According to LAK, GaInAs2 (R-3m, No. 166) (remark: doubtful) has a mean Fermi velocity of 7.441 10⁵ m/s.
According to LDA, cubic perovskite CaCsCl3 (+1.5% isotropic strain within the (110) plane) has an energy relative to the unstrained cell of 2.387 meV/atom and a mean in-plane stress, positive in tension of 0.852 GPa.